Relaxed structures from a DFT study of interstitial C at the perfect 60° dislocation in C (Fd-3m)

They can include metastable forms and reference structures, such as a clean host or a free molecule. Learned potentials proposed many of the starting structures, and made any amorphous part.

The defect in the dipole's cell (C577, charge -1, net moment 1 μB), relaxed in r2SCAN:
577
Lattice="12.0139 -12.4428 -0.6618 14.2418 12.4428 0.4701 0 0 10.0687" pbc="T T T"
C 15.715 -0.239 -0.077
C 17.099 0.307 -0.058
C 12.98 -10.641 0.029
C 14.507 -10.135 0.045
C 10.18 -2.404 0.027
C 14.504 -2.34 0.018
C 11.557 -1.85 -0.013
C 15.937 -1.792 0.022
C 10.148 -10.098 0.065
C 10.248 -8.56 0.101
C 14.613 -8.584 0.078
C 16.132 -8.089 0.11
C 11.708 -8.049 0.083
C 11.743 -6.506 0.092
C 16.15 -6.507 0.117
C 8.882 -6.015 0.146
C 13.196 -5.984 0.082
C 8.872 -4.512 0.13
C 13.165 -4.43 0.064
C 17.616 -4.376 0.146
C 10.269 -3.952 0.079
C 14.607 -3.899 0.064
C 7.424 -2.125 0.139
C 7.447 -6.5 0.218
C 17.642 -5.979 0.159
C 19.128 -3.813 0.212
C 19.059 -2.234 0.204
C 7.207 -0.685 0.196
C 6.018 -4.05 0.322
C 4.585 -4.478 0.387
C 6.043 -2.593 0.357
C 20.888 -1.678 0.361
C 25.516 -0.259 0.441
C 3.333 -1.867 0.521
C 21.304 -0.117 0.468
C 22.754 0.313 0.48
C 3.573 -0.315 0.632
C 0.768 0.256 0.641
C 22.934 1.864 0.554
C 5.084 0.116 0.695
C 20.218 2.554 0.705
C 20.235 4.018 0.731
C 21.668 4.455 0.669
C 5.44 1.658 0.755
C 18.806 6.477 0.832
C 7.201 2.146 0.904
C 18.86 2.051 0.896
C 7.139 3.772 0.885
C 8.642 4.351 0.931
C 17.386 4.488 0.9
C 8.617 5.961 0.918
C 17.373 5.995 0.895
C 10.333 1.779 1.038
C 14.699 1.841 1.049
C 11.759 2.334 1.035
C 16.075 2.386 0.995
C 11.652 3.892 0.995
C 15.987 3.937 0.952
C 13.092 4.426 0.989
C 13.061 5.979 0.978
C 10.11 6.493 0.957
C 14.514 6.502 0.965
C 14.552 8.045 0.981
C 10.133 8.074 0.971
C 11.652 8.575 0.999
C 16.011 8.555 0.963
C 11.77 10.127 1.038
C 16.116 10.096 1.007
C 13.293 10.636 1.049
C 9.235 -0.342 1.142
C 10.588 0.221 1.126
C 14.915 0.277 1.147
C 19.143 0.575 1.072
C 13.72 -1.825 1.248
C 13.52 -0.264 1.166
C 10.814 -10.627 1.304
C 12.301 -10.115 1.301
C 12.41 -8.569 1.332
C 13.897 -8.057 1.337
C 13.928 -6.502 1.345
C 10.999 -4.454 1.339
C 15.37 -4.412 1.344
C 12.417 -3.918 1.314
C 12.314 -2.363 1.265
C 16.737 -2.295 1.333
C 9.449 -1.922 1.282
C 17.865 -0.141 1.299
C 9.559 -8.036 1.381
C 9.592 -6.517 1.391
C 18.394 -6.509 1.444
C 11.024 -5.994 1.357
C 15.404 -5.984 1.36
C 8.167 -4.054 1.416
C 16.837 -3.865 1.371
C 8.132 -2.587 1.357
C 18.219 -1.702 1.382
C 6.729 -6.009 1.517
C 6.737 -4.533 1.53
C 19.883 -4.336 1.494
C 21.42 -3.832 1.564
C 21.521 -2.26 1.611
C 23.116 -1.778 1.649
C 3.893 -3.946 1.685
C 3.963 -2.428 1.737
C 5.366 -2.016 1.701
C 23.375 -0.23 1.716
C 24.866 0.267 1.722
C 20.592 0.515 1.693
C 7.133 -0.626 1.896
C 5.665 -0.499 1.934
C 1.425 -0.273 1.891
C 2.945 0.226 1.913
C 20.871 2.002 1.894
C 22.288 2.415 1.852
C 22.361 3.931 1.893
C 3.176 1.767 1.964
C 4.771 2.237 2.011
C 4.85 3.812 2.043
C 19.521 4.505 2.038
C 18.104 4.001 2.139
C 6.381 4.307 2.112
C 19.525 5.984 2.053
C 8.037 1.679 2.225
C 18.156 2.503 2.178
C 9.419 3.849 2.218
C 13.838 3.912 2.25
C 10.886 4.402 2.238
C 15.256 4.447 2.217
C 10.853 5.973 2.226
C 15.231 5.987 2.209
C 7.869 6.488 2.156
C 12.329 6.495 2.237
C 16.664 6.505 2.175
C 16.698 8.025 2.195
C 8.342 0.147 2.3
C 12.535 1.818 2.316
C 16.82 1.898 2.264
C 9.518 2.281 2.256
C 13.94 2.356 2.293
C 12.364 8.051 2.253
C 13.852 8.566 2.254
C 13.967 10.112 2.294
C 15.456 10.624 2.292
C 11.35 -0.29 2.418
C 15.69 -0.228 2.448
C 12.739 0.255 2.399
C 17.063 0.34 2.44
C 12.978 -10.64 2.548
C 10.182 -2.406 2.549
C 14.496 -2.339 2.536
C 11.557 -1.852 2.509
C 15.923 -1.788 2.541
C 10.144 -10.102 2.583
C 14.504 -10.133 2.564
C 10.246 -8.562 2.619
C 14.612 -8.583 2.595
C 11.706 -8.05 2.601
C 16.132 -8.088 2.628
C 11.742 -6.507 2.609
C 16.15 -6.505 2.634
C 13.194 -5.985 2.6
C 13.163 -4.431 2.582
C 10.27 -3.954 2.602
C 14.603 -3.9 2.582
C 7.387 -2.046 2.569
C 7.448 -6.502 2.738
C 8.884 -6.018 2.673
C 17.643 -5.975 2.676
C 8.874 -4.519 2.658
C 17.615 -4.366 2.661
C 19.12 -3.787 2.712
C 19.052 -2.158 2.693
C 6.022 -4.03 2.835
C 4.588 -4.468 2.903
C 6.042 -2.555 2.859
C 20.829 -1.666 2.852
C 21.147 -0.129 2.933
C 3.341 -1.868 3.044
C 25.515 -0.259 2.965
C 22.692 0.308 2.971
C 22.924 1.857 3.071
C 3.599 -0.321 3.166
C 5.185 0.117 3.232
C 0.763 0.256 3.163
C 20.213 2.554 3.225
C 21.668 4.455 3.189
C 5.473 1.66 3.278
C 20.234 4.019 3.252
C 18.809 6.485 3.349
C 18.861 2.035 3.429
C 7.197 2.14 3.422
C 7.141 3.771 3.405
C 17.386 4.496 3.416
C 8.616 5.96 3.437
C 17.374 6.001 3.41
C 16.073 2.404 3.507
C 11.647 3.892 3.51
C 15.983 3.949 3.466
C 8.642 4.351 3.45
C 13.088 4.427 3.503
C 13.059 5.981 3.493
C 10.109 6.493 3.476
C 14.511 6.507 3.477
C 14.551 8.048 3.496
C 10.131 8.075 3.49
C 11.651 8.575 3.518
C 16.012 8.557 3.479
C 16.119 10.098 3.527
C 10.54 0.22 3.631
C 10.32 1.776 3.552
C 14.695 1.848 3.562
C 11.751 2.331 3.55
C 11.768 10.126 3.559
C 13.292 10.636 3.571
C 9.147 -0.363 3.651
C 13.515 -0.26 3.684
C 17.899 -0.126 3.733
C 14.901 0.285 3.664
C 19.102 0.63 3.73
C 10.807 -10.628 3.822
C 12.299 -10.116 3.819
C 12.408 -8.569 3.85
C 12.417 -3.919 3.832
C 12.314 -2.363 3.783
C 16.736 -2.285 3.844
C 9.429 -1.908 3.791
C 13.717 -1.823 3.767
C 13.897 -8.057 3.855
C 9.556 -8.041 3.899
C 9.592 -6.524 3.91
C 13.927 -6.501 3.863
C 11.024 -5.996 3.876
C 15.404 -5.982 3.878
C 11 -4.456 3.857
C 15.369 -4.409 3.861
C 8.148 -4.016 3.919
C 16.836 -3.857 3.886
C 8.096 -2.502 3.859
C 18.212 -1.678 3.872
C 18.393 -6.505 3.96
C 6.729 -6.003 4.031
C 6.734 -4.523 4.043
C 19.877 -4.318 4.003
C 21.411 -3.821 4.076
C 21.494 -2.246 4.117
C 3.901 -3.938 4.203
C 5.411 -2.006 4.226
C 23.09 -1.774 4.162
C 23.32 -0.232 4.221
C 24.844 0.268 4.235
C 20.503 0.5 4.183
C 3.984 -2.419 4.259
C 1.421 -0.272 4.404
C 2.936 0.226 4.423
C 20.855 1.987 4.403
C 22.276 2.407 4.367
C 22.356 3.925 4.41
C 5.761 -0.533 4.513
C 3.174 1.768 4.476
C 4.772 2.241 4.525
C 4.85 3.814 4.559
C 6.381 4.31 4.629
C 19.517 4.51 4.556
C 19.525 5.989 4.57
C 18.138 2.522 4.699
C 9.416 3.846 4.736
C 18.094 4.021 4.662
C 15.244 4.473 4.723
C 10.852 5.973 4.744
C 15.226 6.002 4.72
C 7.865 6.495 4.67
C 16.661 6.522 4.687
C 16.699 8.036 4.71
C 8.036 1.657 4.754
C 12.527 1.822 4.828
C 16.804 1.922 4.759
C 9.516 2.273 4.774
C 13.927 2.365 4.802
C 13.83 3.922 4.762
C 10.885 4.4 4.755
C 12.328 6.496 4.755
C 12.362 8.051 4.77
C 13.851 8.565 4.772
C 13.965 10.111 4.812
C 15.453 10.623 4.809
C 11.346 -0.289 4.929
C 8.395 0.105 4.889
C 12.734 0.26 4.907
C 17.055 0.337 4.884
C 11.556 -1.85 5.023
C 15.68 -0.221 4.955
C 12.978 -10.641 5.065
C 10.138 -10.105 5.1
C 14.507 -10.135 5.081
C 10.243 -8.564 5.136
C 14.613 -8.583 5.113
C 11.705 -8.051 5.119
C 16.132 -8.088 5.145
C 11.742 -6.508 5.127
C 13.194 -5.985 5.118
C 13.163 -4.43 5.1
C 10.269 -3.952 5.115
C 14.604 -3.897 5.1
C 10.18 -2.404 5.063
C 14.496 -2.336 5.053
C 15.919 -1.782 5.055
C 16.15 -6.504 5.151
C 8.881 -6.016 5.182
C 17.642 -5.973 5.192
C 8.871 -4.512 5.165
C 17.614 -4.361 5.176
C 19.114 -3.78 5.225
C 7.425 -2.123 5.174
C 19.038 -2.15 5.2
C 7.208 -0.684 5.23
C 7.445 -6.501 5.253
C 4.586 -4.471 5.422
C 6.019 -4.046 5.357
C 6.045 -2.59 5.391
C 20.803 -1.663 5.372
C 21.093 -0.125 5.449
C 25.503 -0.26 5.477
C 22.656 0.31 5.489
C 3.334 -1.867 5.556
C 22.912 1.855 5.587
C 3.574 -0.315 5.667
C 5.085 0.116 5.73
C 0.764 0.256 5.678
C 20.201 2.54 5.741
C 21.663 4.452 5.704
C 5.441 1.658 5.79
C 20.228 4.015 5.768
C 7.201 2.147 5.939
C 7.139 3.772 5.919
C 17.367 4.542 5.918
C 17.365 6.025 5.921
C 18.806 6.489 5.865
C 18.831 2.072 5.972
C 16.028 2.471 5.977
C 11.649 3.895 6.028
C 15.962 3.988 5.961
C 8.642 4.352 5.965
C 13.088 4.43 6.021
C 8.615 5.963 5.951
C 13.059 5.982 6.012
C 10.107 6.496 5.991
C 14.511 6.507 5.997
C 14.55 8.047 6.015
C 10.127 8.08 6.004
C 11.647 8.577 6.033
C 16.011 8.557 5.996
C 16.117 10.097 6.041
C 17.816 -0.125 6.131
C 10.331 1.78 6.073
C 14.676 1.869 6.066
C 11.755 2.336 6.069
C 11.757 10.129 6.072
C 13.286 10.637 6.085
C 9.236 -0.342 6.178
C 13.516 -0.253 6.204
C 10.587 0.223 6.161
C 14.902 0.302 6.177
C 10.805 -10.629 6.336
C 12.298 -10.116 6.334
C 12.418 -3.915 6.35
C 12.317 -2.359 6.303
C 9.449 -1.922 6.318
C 13.724 -1.814 6.286
C 12.408 -8.569 6.366
C 13.897 -8.057 6.371
C 9.552 -8.04 6.415
C 9.588 -6.52 6.426
C 13.928 -6.5 6.379
C 11.023 -5.994 6.392
C 15.405 -5.981 6.395
C 10.999 -4.454 6.375
C 15.372 -4.406 6.378
C 16.836 -3.856 6.404
C 8.132 -2.586 6.392
C 16.734 -2.281 6.359
C 18.179 -1.669 6.372
C 18.394 -6.506 6.476
C 19.878 -4.322 6.517
C 8.167 -4.054 6.45
C 6.729 -6.006 6.551
C 6.738 -4.531 6.565
C 21.41 -3.822 6.592
C 21.489 -2.246 6.635
C 19.011 0.632 6.581
C 3.893 -3.942 6.721
C 5.367 -2.014 6.735
C 23.086 -1.774 6.677
C 23.313 -0.232 6.733
C 24.84 0.268 6.747
C 20.52 0.49 6.728
C 3.963 -2.426 6.772
C 7.133 -0.625 6.931
C 1.424 -0.273 6.924
C 2.946 0.226 6.947
C 20.851 1.98 6.919
C 22.272 2.404 6.885
C 22.351 3.922 6.927
C 5.665 -0.499 6.969
C 3.176 1.767 6.998
C 4.771 2.238 7.046
C 4.851 3.813 7.077
C 6.381 4.308 7.146
C 19.514 4.519 7.069
C 19.528 5.994 7.088
C 17.008 0.559 7.247
C 16.742 2.036 7.182
C 18.086 2.656 7.162
C 18.077 4.09 7.155
C 15.246 4.463 7.249
C 15.227 5.996 7.246
C 7.866 6.494 7.184
C 16.659 6.519 7.211
C 16.696 8.032 7.232
C 8.342 0.148 7.335
C 8.037 1.68 7.26
C 9.518 2.282 7.291
C 13.932 2.367 7.325
C 9.419 3.85 7.252
C 13.832 3.921 7.285
C 10.886 4.403 7.272
C 10.852 5.975 7.26
C 12.329 6.496 7.272
C 12.362 8.052 7.287
C 13.851 8.565 7.289
C 13.965 10.112 7.327
C 15.456 10.623 7.326
C 12.741 0.261 7.436
C 12.532 1.822 7.352
C 11.559 -1.85 7.545
C 11.351 -0.288 7.455
C 15.721 -0.17 7.492
C 12.977 -10.64 7.579
C 10.14 -10.103 7.616
C 14.505 -10.133 7.597
C 14.613 -8.582 7.629
C 11.706 -8.05 7.635
C 11.743 -6.505 7.643
C 13.197 -5.981 7.634
C 13.168 -4.423 7.617
C 10.269 -3.955 7.637
C 14.614 -3.887 7.617
C 10.182 -2.406 7.584
C 14.515 -2.316 7.574
C 7.387 -2.045 7.604
C 15.961 -1.751 7.58
C 10.244 -8.562 7.652
C 16.132 -8.087 7.661
C 16.151 -6.504 7.667
C 8.879 -6.024 7.707
C 17.644 -5.974 7.708
C 8.871 -4.522 7.692
C 17.618 -4.364 7.692
C 19.124 -3.789 7.739
C 19.073 -2.174 7.736
C 7.439 -6.512 7.772
C 4.588 -4.465 7.939
C 6.022 -4.029 7.869
C 6.042 -2.554 7.894
C 20.808 -1.673 7.9
C 25.508 -0.259 7.988
C 21.11 -0.131 7.988
C 22.673 0.31 8.011
C 18.332 0.669 7.957
C 3.341 -1.868 8.079
C 22.916 1.858 8.104
C 3.599 -0.321 8.2
C 0.761 0.256 8.191
C 20.159 2.481 8.24
C 21.652 4.435 8.22
C 5.185 0.117 8.267
C 5.474 1.66 8.312
C 20.207 3.984 8.28
C 18.715 2.063 8.374
C 7.142 3.772 8.439
C 18.808 6.489 8.385
C 7.197 2.141 8.457
C 16.061 2.416 8.527
C 11.649 3.892 8.547
C 15.979 3.958 8.506
C 8.642 4.352 8.483
C 13.09 4.427 8.541
C 17.376 4.521 8.453
C 8.616 5.962 8.468
C 13.06 5.98 8.53
C 17.368 6.015 8.453
C 10.108 6.495 8.508
C 14.512 6.504 8.518
C 14.551 8.046 8.534
C 10.129 8.078 8.521
C 11.649 8.576 8.549
C 16.012 8.556 8.517
C 10.322 1.777 8.588
C 14.694 1.857 8.599
C 11.754 2.331 8.587
C 11.762 10.128 8.586
C 16.119 10.097 8.563
C 13.289 10.636 8.599
C 9.147 -0.363 8.686
C 13.529 -0.255 8.72
C 10.542 0.221 8.667
C 14.922 0.298 8.703
C 12.32 -2.36 8.817
C 9.429 -1.908 8.825
C 13.727 -1.817 8.802
C 10.812 -10.626 8.852
C 12.3 -10.115 8.851
C 12.409 -8.568 8.883
C 13.898 -8.057 8.888
C 9.556 -8.04 8.931
C 9.591 -6.524 8.943
C 13.929 -6.5 8.896
C 11.024 -5.995 8.909
C 15.406 -5.982 8.911
C 11.002 -4.455 8.891
C 15.375 -4.407 8.895
C 12.42 -3.916 8.866
C 16.844 -3.86 8.92
C 8.096 -2.503 8.893
C 16.761 -2.285 8.884
C 18.394 -6.506 8.994
C 19.883 -4.328 9.041
C 8.147 -4.019 8.952
C 18.279 -1.762 8.962
C 6.727 -6.008 9.064
C 6.732 -4.527 9.076
C 21.417 -3.827 9.113
C 18.238 -0.249 9.082
C 3.901 -3.94 9.239
C 21.512 -2.254 9.158
C 23.105 -1.775 9.192
C 3.984 -2.42 9.294
C 5.41 -2.007 9.261
C 23.35 -0.231 9.25
C 24.856 0.268 9.26
C 20.668 0.477 9.331
C 1.421 -0.272 9.435
C 20.851 1.986 9.443
C 22.276 2.412 9.398
C 22.355 3.924 9.443
C 5.76 -0.533 9.548
C 2.936 0.226 9.455
C 3.174 1.768 9.509
C 4.772 2.241 9.559
C 4.85 3.814 9.592
C 19.515 4.497 9.585
C 19.523 5.981 9.601
C 18.134 2.499 9.714
C 18.096 4.005 9.685
C 6.382 4.31 9.662
C 7.868 6.492 9.703
C 16.664 6.514 9.732
C 19.378 0.148 9.798
C 8.037 1.657 9.788
C 16.817 1.884 9.807
C 9.517 2.273 9.809
C 13.94 2.36 9.846
C 9.417 3.846 9.77
C 13.837 3.915 9.804
C 10.886 4.4 9.79
C 15.254 4.452 9.773
C 10.853 5.973 9.778
C 15.231 5.99 9.765
C 12.329 6.495 9.789
C 16.7 8.031 9.751
C 12.363 8.051 9.804
C 13.851 8.564 9.806
C 13.965 10.112 9.843
C 15.453 10.623 9.841
C 8.395 0.104 9.923
C 12.741 0.258 9.943
C 12.536 1.819 9.868
C 11.349 -0.29 9.962
